## GaInSb2 system at a strain level of −1.7 percent
golden rule on k·p from HSE with spin-orbit coupling, exact exchange interpolated by composition results
radiative recombination coefficient B: 1.47 10⁻¹⁰ cm³/s

## Ga3InSb4 system at a strain level of −2 percent
golden rule on k·p from HSE with spin-orbit coupling, exact exchange interpolated by composition results
radiative recombination coefficient B: 1.21 10⁻¹⁰ cm³/s

## AlIn3Sb4 at −1% strain
golden rule on k·p from HSE with spin-orbit coupling, exact exchange interpolated by composition results
radiative recombination coefficient B: 1.51 10⁻¹⁰ cm³/s

## InSb system at a strain level of −2 percent
VASP (mBJ) results
radiative recombination coefficient B: 0.390 10⁻¹⁰ cm³/s
log10 of the direct hole-hole-electron Auger recombination coefficient: -25.82 cm⁶/s
min(EX, EL) − EΓ: 0.580 eV